Computed values

| compound | system | functional | remark | core-level In 3d binding-energy shift (relative to its element's mean in the defect-free film) [eV] |
|---|---|---|---|---|
| a-InGaZnO4 (cooling rate 3 K/ps) | In atom (neighbours O at 2.08, 2.08, 2.18, 2.18 and 2.25 Å; nearest metal Zn at 2.96 Å; 3.48 Å from the defect) at an O vacancy (charge +2; the missing O was bonded to 2 In and 1 Ga; nearest metals In at 2.5 Å, In at 2.6 Å, Ga at 2.6 Å, Ga at 3.2 Å and Zn at 3.2 Å) | r2SCAN ΔSCF | not checked against measurements; a learned potential made the glass; without the cell's charged background, about 0.2 eV higher per unit of positive charge | 0.05 |